## water-induced Si–Ge bond scission in aqueous Si(OH)2F-GeH3 (a molecular model of SiGe), in neat water with 3 additional explicit waters, associative route
PBE0-D3(BJ)/SMD//B3LYP-D4 results
remark: this method missed its lab check
G_rel of the product complex (25 °C, reference: infinitely separated reactants): -80.2 kJ mol⁻¹